Computed values

- a-InGaZnO4 obtained at a quenching rate of 3 K ps⁻¹, In atom (bonded to 6 O; 2.77 Å from the defect) at interstitial H (charge -1; as a hydroxyl; nearest metals Zn at 2.2 Å, In at 2.6 Å, Ga at 2.6 Å, In at 2.7 Å and In at 2.8 Å): LAK on r²SCAN geometries (remark: such values missed their lab check, which had only other elements; a learned potential made the glass; metals trap two of the electrons, and in HSE06 such forms are almost never as stable as charge +1; includes a lasting rearrangement of the glass) ¹¹⁵In NMR quadrupolar coupling parameter C_Q -137 MHz
- amorphous In-Ga-Zn oxide (In:Ga:Zn = 4:1:1), In atom (neighbours O at 2.04, 2.05, 2.09, 2.13 and 2.21 Å; nearest metal Ga at 2.99 Å; 3.76 Å from the defect) at an O vacancy (charge +2; the missing O was bonded to 4 In; nearest metals In at 2.2 Å, In at 2.2 Å, In at 2.7 Å, In at 3.4 Å and In at 3.7 Å): HSE06 on r²SCAN geometries (remark: such values missed their lab check, which had only other elements; a learned potential made the glass; includes a lasting rearrangement of the glass) ¹¹⁵In NMR quadrupolar coupling parameter C_Q 99 MHz, EFG tensor asymmetry 0.29
- amorphous phase of In-Ga-Zn-O with 2:1:1 cation stoichiometry, In atom (bonded to 6 O; 3.48 Å from the defect) at interstitial H (charge -1; as H on metal; nearest metals Zn at 1.7 Å, In at 2.0 Å, Ga at 2.7 Å, In at 3.2 Å and In at 3.3 Å): HSE06 on r²SCAN geometries (remark: such values missed their lab check, which had only other elements; a learned potential made the glass; usually not the lowest form at this charge) ¹¹⁵In NMR quadrupolar coupling parameter C_Q 108 MHz
- non-crystalline In-Zn oxide of metal composition In:Zn = 5:1, In atom (bonded to 5 O; 2.68 Å from the defect) at interstitial H (charge -1; as a hydroxyl; nearest metals In at 2.7 Å, In at 2.8 Å, In at 2.8 Å, In at 2.8 Å and In at 2.9 Å): DFT (r2SCAN) (remark: such values missed their lab check, which had only other elements; a learned potential made the glass; metals trap two of the electrons, and in HSE06 such forms are almost never as stable as charge +1; includes a lasting rearrangement of the glass) ¹¹⁵In NMR quadrupolar coupling parameter C_Q 159 MHz, EFG tensor asymmetry 0.83
- amorphous In-Zn oxide (In:Zn = 1:3), In atom (bonded to 5 O; 2.71 Å from the defect) at an O vacancy holding one H (charge +1; as H on metal; the missing O was bonded to 2 In and 1 Zn; nearest metals Zn at 1.8 Å, In at 2.1 Å, Zn at 2.7 Å, In at 2.7 Å and Zn at 2.9 Å): HSE06 on r²SCAN geometries (remark: such values missed their lab check, which had only other elements; a learned potential made the glass; includes a lasting rearrangement of the glass) ¹¹⁵In NMR quadrupolar coupling parameter C_Q 224 MHz
- amorphous phase of In-Ga-Zn-O with 2:2:1 cation stoichiometry, In atom (bonded to 6 O; 3.50 Å from the defect) at interstitial H (charge +1; as a hydroxyl; nearest metals Zn at 2.4 Å, Zn at 2.4 Å, In at 2.7 Å, In at 3.4 Å and Ga at 3.5 Å): DFT (r2SCAN) (remark: such values missed their lab check, which had only other elements; a learned potential made the glass) ¹¹⁵In NMR quadrupolar coupling parameter C_Q -271 MHz, EFG tensor asymmetry 0.63
- non-crystalline In-Ga oxide of metal composition In:Ga = 1:1, In atom (bonded to 6 O; 2.70 Å from the defect) at interstitial H (charge +1; as a hydroxyl; nearest metals In at 2.7 Å, In at 2.7 Å, In at 2.9 Å, Ga at 2.9 Å and In at 3.0 Å): DFT (r2SCAN) (remark: such values missed their lab check, which had only other elements; a learned potential made the glass) ¹¹⁵In NMR quadrupolar coupling parameter C_Q 100 MHz, EFG tensor asymmetry 0.84
- amorphous In-Ga oxide (In:Ga = 3:1), In atom (bonded to 6 O; 3.36 Å from the defect) at an O vacancy holding one H (charge +1; as H on metal; the missing O was bonded to 1 In and 2 Ga; nearest metals Ga at 2.1 Å, In at 2.3 Å, Ga at 2.7 Å, Ga at 3.3 Å and In at 3.5 Å): HSE06 on r²SCAN geometries (remark: such values missed their lab check, which had only other elements; a learned potential made the glass) ¹¹⁵In NMR quadrupolar coupling parameter C_Q 191 MHz
- amorphous In-Ga-Zn oxide (In:Ga:Zn = 4:2:3), In atom (bonded to 5 O; 3.76 Å from the defect) at an O vacancy (charge +2; the missing O was bonded to 1 Ga and 2 Zn; nearest metals Zn at 2.0 Å, Ga at 2.1 Å, Zn at 2.3 Å, In at 3.5 Å and Ga at 3.6 Å): HSE06 on r²SCAN geometries (remark: such values missed their lab check, which had only other elements; a learned potential made the glass) ¹¹⁵In NMR quadrupolar coupling parameter C_Q 279 MHz
- amorphous phase of In-Ga-Zn-O with 10:1:1 cation stoichiometry, In atom (bonded to 5 O at 2.09 to 2.22 Å), defect-free, melt-quenched sample 1: HSE06 on r²SCAN geometries (remark: such values missed their lab check, which had only other elements; a learned potential made the glass; the sign means little, as η is near 1) ¹¹⁵In NMR quadrupolar coupling parameter C_Q 266 MHz
- amorphous phase of In-Ga-Zn-O with 3:1:1 cation stoichiometry, In atom (bonded to 5 O at 2.05 to 2.29 Å), defect-free, melt-quenched sample 4: DFT (r2SCAN) (remark: such values missed their lab check, which had only other elements; a learned potential made the glass) ¹¹⁵In NMR quadrupolar coupling parameter C_Q 242 MHz, EFG tensor asymmetry 0.84
- amorphous phase of In-Ga-Zn-O with 1:3:6 cation stoichiometry, In atom (with a share of the trapped electrons; neighbours O at 2.12, 2.19, 2.27 and 2.44 Å; nearest metal Zn at 3.04 Å; 2.59 Å from the defect) at interstitial H (charge -1; as a hydroxyl; nearest metals Zn at 2.5 Å, Ga at 2.5 Å, In at 2.6 Å, Zn at 2.6 Å and Zn at 2.9 Å): HSE06 on r²SCAN geometries (remark: such values missed their lab check, which had only other elements; a learned potential made the glass; metals trap two of the electrons, and in HSE06 such forms are almost never as stable as charge +1; includes a lasting rearrangement of the glass) ¹¹⁵In NMR quadrupolar coupling parameter C_Q -210 MHz, EFG tensor asymmetry 0.40
- non-crystalline In-Zn oxide of metal composition In:Zn = 1:1, In atom (bonded to 5 O; to 6 O without the defect; 2.44 Å from the defect) at an O vacancy holding one H (charge +1; as H on metal; the missing O was bonded to 1 In and 3 Zn; nearest metals Zn at 1.9 Å, Zn at 2.0 Å, Zn at 2.2 Å, In at 2.4 Å and Zn at 3.0 Å): HSE06 on r²SCAN geometries (remark: such values missed their lab check, which had only other elements; a learned potential made the glass) ¹¹⁵In NMR quadrupolar coupling parameter C_Q 201 MHz
- amorphous phase of In-Ga-Zn-O with 1:2:1 cation stoichiometry, In atom (bonded to 5 O at 2.03 to 2.24 Å), defect-free, melt-quenched sample 3: r²SCAN with semicore states (remark: such values missed their lab check, which had only other elements; a learned potential made the glass) ¹¹⁵In NMR quadrupolar coupling parameter C_Q 209 MHz
- amorphous phase of In-Ga-Zn-O with 3:1:2 cation stoichiometry, In atom (neighbours O at 2.08, 2.09, 2.12, 2.14, 2.26 and 2.27 Å; nearest metal In at 3.13 Å; 2.58 Å from the defect) at interstitial H (charge +1; as a hydroxyl; nearest metals In at 2.4 Å, In at 2.6 Å, In at 2.8 Å, In at 2.9 Å and In at 3.4 Å): HSE06 on r²SCAN geometries (remark: such values missed their lab check, which had only other elements; a learned potential made the glass) ¹¹⁵In NMR quadrupolar coupling parameter C_Q 148 MHz, EFG tensor asymmetry 0.46
- amorphous phase of In-Ga-Zn-O with 2:1:2 cation stoichiometry, In atom (with a share of the trapped electrons; neighbours O at 2.18, 2.21, 2.21, 2.34 and 2.36 Å; nearest metal In at 2.90 Å; 2.64 Å from the defect) at interstitial H (charge -1; as a hydroxyl; nearest metals In at 2.6 Å, In at 2.6 Å, Zn at 2.7 Å, Zn at 2.8 Å and Zn at 3.0 Å): LAK on r²SCAN geometries (remark: such values missed their lab check, which had only other elements; a learned potential made the glass; it may ionize in a larger cell; metals trap two of the electrons, and in HSE06 such forms are almost never as stable as charge +1; includes a lasting rearrangement of the glass; the sign means little, as η is near 1) ¹¹⁵In NMR quadrupolar coupling parameter C_Q -155 MHz, EFG tensor asymmetry 0.92
- amorphous phase of In-Ga-Zn-O with 5:1:6 cation stoichiometry, In atom (bonded to 5 O; 2.40 Å from the defect) at interstitial H (charge -1; as a hydroxyl; nearest metals Zn at 2.1 Å, In at 2.4 Å, Zn at 2.5 Å, Zn at 2.6 Å and Zn at 2.9 Å): HSE06 on r²SCAN geometries (remark: such values missed their lab check, which had only other elements; a learned potential made the glass; the structure isn't a minimum in HSE06; it may ionize in a larger cell; metals trap two of the electrons, and in HSE06 such forms are almost never as stable as charge +1; includes a lasting rearrangement of the glass) ¹¹⁵In NMR quadrupolar coupling parameter C_Q 256 MHz
- amorphous In-Zn oxide (In:Zn = 2:1), In atom (bonded to 6 O at 2.11 to 2.26 Å), defect-free, quenched sample 2: DFT (r2SCAN) (remark: such values missed their lab check, which had only other elements; a learned potential made the glass) ¹¹⁵In NMR quadrupolar coupling parameter C_Q 159 MHz, EFG tensor asymmetry 0.88
- non-crystalline In-Ga oxide of metal composition In:Ga = 2:1, In atom (bonded to 5 O; 3.28 Å from the defect) at interstitial H (charge -1; as a hydroxyl; nearest metals Ga at 2.4 Å, In at 2.7 Å, In at 2.8 Å, In at 2.8 Å and In at 3.2 Å): LAK on r²SCAN geometries (remark: such values missed their lab check, which had only other elements; a learned potential made the glass; it may ionize in a larger cell; metals trap two of the electrons, and in HSE06 such forms are almost never as stable as charge +1) ¹¹⁵In NMR quadrupolar coupling parameter C_Q 256 MHz